When a Ga atom (neighbours O at 1.81, 1.83 and 1.91 Å; H at 1.64 Å; nearest metal In at 3.14 Å; 1.64 Å from the defect) at an O vacancy holding two H (charge +2; as one H on metal and a hydroxyl; the missing O was bonded to 2 In and 1 Ga; nearest metals Ga at 1.7 Å, In at 2.0 Å, In at 2.4 Å, Ga at 3.3 Å and Zn at 3.8 Å) in InGaZnO4 (amorphous, low density, 4.75 g/cm³) is calculated with HSE06 ΔSCF on r2SCAN geometries (remark: not checked against measurements; a learned potential made the glass; without the cell's charged background, about 0.2 eV higher per unit of positive charge), the Ga 2p binding energy relative to the average for gallium in the defect-free film is 0.49 eV.